At the HSE06 level, orthorhombic BaCuPb2 (space group Cmcm) (using the BaCuSn2 cell parameters) shows a computed energy gap of 0.00 eV.